BeSe in F-43m, no. 216 (under (111)[-1-12] shear, all other stress components relaxed) was studied in r²SCAN, where its bond distance r_Be–Se (bond with the largest elongation, shear strain 31.5%) equals 2.603 Å.